Computed values

| Compound | Symmetry | Case | Theory | Result |
|---|---|---|---|---|
| Cs$_2$RbFeF$_6$ (cesium rubidium iron fluoride) | I4/m | magnetic moments reversed on every other (110) plane | HSE06 | maximum atom-resolved spin moment 4.346 Bohr magnetons |
| ordered Sn$_{0.5}$Si$_{2.5}$C | Pmm2 | - | SCAN+rVV10 | electronic density of states near the Fermi level (within about 0.2 eV) 0.240 states/eV per atom |